1. ordered Cs0.5Rb0.5AuO2 [Amm2, No. 38]: r2SCAN+D3(BJ)-ATM harmonic mean of the directional hole effective masses 2.195 mₑ, maximum zone-centre phonon frequency ω_max of the modelled cell 607.0 1/cm, mixing energy relative to RbAuO2 and CsAuO2 in the Cmcm structure 7.793 meV/atom
2. C3BrN [P21/m, No. 11], under 2 GPa pressure: PBEsol+D3 atomic volume 15.0 Å^3/atom
3. Ba2MgS2Br2 [I4/mmm, No. 139], (100) biaxial strain, ε = +2%: GGA-PBEsol static relative permittivity 16.9
4. YTaN2 [R-3m, No. 166]: r2SCAN meta-GGA electronic DOS in a window of about ±0.2 eV centered on the Fermi energy 0.327 states/eV per atom, Fermi velocity averaged over the Fermi surface 6.312 10⁵ m/s, direction-averaged Drude plasma frequency 5.867 eV, ab-plane unscreened plasma frequency 6.305 eV, free-carrier plasma energy in the c direction 4.872 eV, product of resistivity and electron mean free path, averaged over directions 10.62 10⁻¹⁶ Ω m²
5. VNIF3 [P-1, No. 2]: HSE06+D3(BJ) calculated smallest direct gap 2.909 eV, shear modulus (VRH average) 7.90 GPa, Young's modulus (Voigt–Reuss–Hill average) 20.56 GPa, Poisson's ratio (Voigt–Reuss–Hill average) 0.301
6. Ca3PI3 [Pm, No. 6], at the lattice parameters of Cd3PI3: B1WC calculated smallest direct gap 1.966 eV
7. potassium dichloroiodate [C2/c, No. 15]: GGA-PBEsol one-third of the trace of the high-frequency dielectric tensor 2.958, n∞ (orientational average) 1.720
8. Ta3W2Cu [P4/mmm, No. 123]: r2SCAN meta-GGA atomic volume 16.2 Å^3/atom